Computed values

| Formula | System | Method | Remark | Migration barrier across [010] relative to the lowest metastable state on the path [eV] |
|---|---|---|---|---|
| the Mo vacancy on Si-terminated C11b MoSi2(101) | ideal cut, lowest-energy termination | r2SCAN | this method missed its lab check on pure metals' adatoms; its lowest form is Si vacancy plus Si on Mo's site; a lower path may exist; may depend on the cell's size; may not be converged with the cell's size; uses lower magnetic states in which it wasn't relaxed; this ideal face wouldn't be stable in equilibrium | 3.57 |